Simulation summary

| crystal | symmetry | system | method | remark | defect formation enthalpy ΔHf [eV] |
|---|---|---|---|---|---|
| AuHf4S8 | I-4m2 | neutral native Au interstitial, 26-atom supercell, referenced to the pure elements | PET-OMat-S (machine-learned potential) | - | 1.22 |
| HgCdSTe | R3m | neutral Cd on the Hg site (next to 3 S and 1 Te), 32-atom supercell, referenced to the pure elements | OFR2 | doubtful: it includes the strain energy of another functional's geometry | -0.87 |
| Ag2Pd9Pt | P4/mmm | neutral Ag on the Pd site (site 4 of 4), 24-atom supercell, referenced to the pure elements | PBEsol | - | 0.00 |
| Pt2TiHfSe8 | C2 | neutral Ti on the Pt site (site 1 of 2), 36-atom supercell, referenced to the pure elements | r2SCAN+D3(BJ)-ATM+SOC | doubtful: it includes the strain energy of another functional's geometry | -2.66 |